Computed values

crystal & case & method & remark & electron–dopant scattering potential (rms matrix element × cell volume) for states 1.18 Å⁻¹ apart and 0.00 eV from the band edge [eV Å³] \\
\hline
P63mc 4H-SiC with 1.56% substitution of C by N (7.6×10²⁰ cm⁻³) & periodically repeated neutral dopants, k site coordinated by 4 Si, r2SCAN lattice constants of the pristine host, site symmetry 3m, no SOC & TASK on r²SCAN geometries & not checked against measurements; another form is close in energy, and other methods may prefer it & 110 \\